First-principles data

[r²SCAN+U] Co3NiO8 (space group #36): net magnetization = 0.00 μB per atom
[r2SCAN meta-GGA] Al3Ga2Y2 (space group #12): nearest-neighbour spacing d(Ga–Ga) = 2.50 Å, nearest-neighbour Ga–Al distance = 2.62 Å, nearest-neighbour Y–Ga distance = 2.97 Å
[r²SCAN+rVV10] AgBaAs2 (space group #63): real part ε_1 of the complex permittivity for 633 nm light = 2.6, dielectric loss factor ε″ at 633 nm wavelength = 5.0
[r²SCAN+U] Cr3MgAc4O12 (space group #2): net magnetization = 0.095 T